According to r2SCAN+rVV10, CaSnO2H2S2 [P-3m1] has a B_0 of 32 GPa.

At the r2SCAN meta-GGA level, RuS (ruthenium monosulfide) [P6_3/mmc] shows an elastic shear modulus of 82 GPa and a Young's modulus E of 217 GPa.

According to r2SCAN meta-GGA, AuCu6Pt [Fm-3m] has a B_0 of 177 GPa.

At the r2SCAN meta-GGA level, Pt2NiV [I4/mmm] shows a max. atomic moment of 1.04 μ_B, a spontaneous magnetization of 0.00 T, a magnitude of the spin polarisation P at the Fermi energy of 0.00 % and an energy advantage of parallel spin alignment over the best alternative arrangement of -23.5 meV per magnetic atom.

According to r2SCAN meta-GGA, the (0 2 1) facet of KVO3 (potassium metavanadate) [Pma2] has a surface energy per unit area of 0.33 J/m^2.

According to r2SCAN meta-GGA, alpha-germanium nitride(10-10) has a surface energy per unit area of 2.32 J/m^2.

According to HSE06 hybrid DFT, ordered Mg0.75Zn0.25Sb2 [C222] has a calculated minimum direct band gap of 1.21 eV.

At the a learned potential, quasi-harmonic to first order, on a structure that the potential relaxed and DFT didn't level, MgNi [Fd-3m] shows an axial thermal expansivity (1/c)(dc/dT) at room temperature from an ML potential of 14.3 ppm/K.

At the r2SCAN meta-GGA level, Mo3Pd4 [R-3] shows a heat of formation of 0.04 eV/atom.

According to r2SCAN+rVV10, Sr8HO7 [Fm-3m] has a density of 4.95 g/cm^3, a cohesive energy of 5.02 eV/atom and a density of states at the Fermi level of 0.254 per eV per atom.

At the r2SCAN meta-GGA level, Zr3LiN4 [Pm-3m] shows a density of 6.10 g/cm^3, an energy above the convex hull of competing phases of 43 meV per atom, a cohesive energy of 6.45 eV/atom and a density of states at the Fermi level of 0.13 per eV per atom.

According to r2SCAN meta-GGA, In3BiPbTl2S8 [C2/m] has a net magnetization of 0.00 Bohr magnetons per atom.